When MgZn₅P (P4/mmm, #123) is calculated with DFT-PBEsol, the density of states within about 0.2 eV of the Fermi level is 0.268 states/eV per atom.